compound & symmetry & system & theory & result \\
\hline
NbPt$_{6}$Ni$_{2}$ & - & (100) thin film, about 11 Å thick, orientation given in the ordered crystal's axes, with iridium in place of the outermost platinum & optB88-vdW & density of states within about 0.2 eV of the Fermi energy 1.114 states/eV per atom \\
AuGa & Pnma & (110)-oriented surface, 6.2 Å thick film & LDA & density of states within about 0.2 eV of the Fermi energy 0.282 states/eV per atom \\
BaZn & Pm$\bar{3}$m & (110)-oriented surface, 5.6 Å thick film & vdW-DF3-opt1 & density of states within about 0.2 eV of the Fermi energy 1.303 states/eV per atom \\
Mg$_{4}$CuO$_{5}$ & I4/mmm & - & PBEsol & density of states within about 0.2 eV of the Fermi energy 0.163 states/eV per atom; spin polarization near E$_{F}$ -38.26 %; largest single-site spin moment (m$_{max}$) 0.476 μB \\